Calculated properties

- V$_3$Cr$_2$Al$_2$ (R-3m), neutral aluminum-on-chromium antisite (Al$_\text{Cr}$), 28-atom simulation cell, with respect to the elemental phases: GAM (remark: doubtful: it includes the strain energy of another functional's geometry) defect formation energy 0.0 eV
- Ti$_8$AlC$_4$ (C2/m), neutral aluminum-on-carbon antisite (Al$_\text{C}$), 26-atom simulation cell, with respect to the elemental phases: DFT-PBEsol (remark: doubtful: it relaxed to a cell whose proportions differ from the given one's by over 8%) defect formation energy 5.3 eV
- YHfSb (P4/nmm), neutral Y-on-Hf antisite, 24-atom cell, from the pure elements: DFT-HSE06 (remark: doubtful: it includes the strain energy of another functional's geometry) defect formation energy 0.0 eV
- hexagonal niobium diboride, neutral interstitial hydrogen atom (H$_\text{i}$), Nb-rich environment, 24 atoms per supercell: DFT-PBEsol defect formation energy 2.1 eV